Computed values

* Si(111) covered by 1 ML F (one per top Si atom), etch step (*Si)2SiF2 + HF(g) → (*Si)SiF3 + *SiH (HF breaking the Si-Si back bond; once the site has reacted with 1 F2), periodic surface cell, 1.15 nm² in area: r2SCAN+rVV10 (remark: not checked against measurements; an adsorbed atom starts beneath the surface) adsorption energy before reaction (negative if bound) -0.23 eV, reaction energy (from the separated reactants to the product, at the best site found) -1.29 eV